| Crystal | Space group | System | Functional | Enthalpy of formation [eV per atom] | measured |
|---|---|---|---|---|---|
| trigonal CsRb3InHf2ZrSbO12 | P3m1, No. 156 | - | GGA-PBEsol | -2.40 | - |
| triclinic Zn16Ge15BiSb31Po | P1, No. 1 | - | HSEsol | -0.03 | - |
| hexagonal LiCdAlF6 | P6322, No. 182 | - | r2SCAN+rVV10 | -3.29 | - |
| monoclinic ordered Rb0.5Na0.25Li0.25CaI3 | C2/m, No. 12 | - | r2SCAN+rVV10 | -1.72 | - |
| orthorhombic RaCu2Te2 | Pnma, No. 62 | - | r2SCAN+rVV10 | -0.81 | - |
| orthorhombic Sr2BeAs2 | Pmmn, No. 59 | - | r2SCAN+rVV10 | -1.09 | - |
| monoclinic Cd2Al4Cr3Te12 | C2/m, No. 12 | - | r2SCAN+rVV10 | -0.50 | - |
| orthorhombic Pt3GaGe5 | Imm2, No. 44 | - | r²SCAN | -0.36 | - |
| tetragonal Ba3MnO5 | I4/mcm, No. 140 | - | r²SCAN | -2.66 | - |
| CaO2 | Pa-3 | - | r²SCAN | -2.09 | CaO2 (CaC2 type, I4/mmm): formation enthalpy -157.5 kcal/mol (298 K) |
| Mg3Nb4O12F2 | C2/c | - | r²SCAN | -3.10 | - |
| monoclinic HfInB | C2/m, No. 12 | - | r2SCAN+rVV10 | -0.61 | - |
| monoclinic Tl2Ca11Co3(SeO3)16 | C2, No. 5 | - | r2SCAN+U | -1.77 | - |
| hexagonal Ba2CoSbO6 | P-6m2, No. 187 | - | r2SCAN+U | -2.23 | - |
| triclinic CuMg12BS14 | P1, No. 1 | - | r2SCANh | -1.45 | - |
| RbLa4InTe4 | P-3m1 | - | r2SCAN+rVV10 | -1.56 | - |
| orthorhombic Ga2Al2GeSb2Te | P222, No. 16 | - | r²SCAN | -0.25 | - |
| rhombohedral Hf2GeSeS4 | R3m, No. 160 | - | r²SCAN | -1.40 | - |
| orthorhombic Sc4Ge7Cl | Cmcm, No. 63 | - | GGA-PBEsol | -0.81 | - |
| tetragonal SrPd2As2 | P4/mmm, No. 123 | - | r²SCAN | -0.82 | - |
| MgScZrTi2N5 | R3m | - | r²SCAN | -1.82 | - |
| monoclinic CuTa23N12 | Pm, No. 6 | NM calculation | r²SCAN | -0.96 | - |
| monoclinic PbCu2O2 | C2/c, No. 15 | - | GGA-PBEsol | -0.69 | - |
| MgZr2N3 | Pnma | - | r²SCAN | -1.74 | - |